Computed values

Task: estimate the AM05 result for BrCsF2 (R-3m) (+0.75% (0001) biaxial strain).
Answer: volume per atom 25 Å³ per atom

Q: What does r²SCAN give for AgCd2InS4 (I-42m) (-4.5% (001) biaxial strain)?
A: The volume per atom is 24 Å³ per atom.

Task: estimate the r2SCAN+SOC result for TaNbCu3In3 (P4mm).
Answer: volume per atom 17 Å³ per atom

Task: estimate the SCAN result for ordered Cs0.5K0.5O (C2/c).
Answer: volume per atom 23 Å³ per atom